r2SCAN meta-GGA run on TiIr6Al5 [Immm] finished: single-crystal elastic constant C44 = 135 GPa, single-crystal elastic constant C55 = 168 GPa, single-crystal elastic constant C66 = 137 GPa
r2SCAN meta-GGA run on Ni15Al4Ge [P4/mmm] finished: Ni 3d electron count per atom (filled states) = 8.9, occupied Ni 3d band centre relative to E_F = -2.07 eV, Al 3p electron count per atom (filled states) = 2.4, occupied Al 3p band centre relative to E_F = -4.37 eV, Ge 4s electron count per atom (filled states) = 1.5, occupied Ge 4s band centre relative to E_F = -9.71 eV